{"compound": "Li2MnOSe", "space_group": "I4/mmm", "method": "DFT (r2SCAN)", "net magnetic moment [μB/atom]": 0.0}
{"compound": "Br2Cl7Fe2K3", "space_group": "C2", "method": "r²SCAN+U+rVV10", "density [g/cm³]": 2.90}
{"compound": "CoMoSi", "space_group": "Pnma", "method": "DFT (r2SCAN)", "formation energy [eV/atom]": -0.4}
{"compound": "MnSSe", "space_group": "Pmn21", "method": "DFT (r2SCAN)", "largest altermagnetic splitting [eV]": 0.38, "mean altermagnetic splitting [eV]": 0.075, "lead of the best altermagnetic order over the best other [meV per magnetic atom]": 24.0}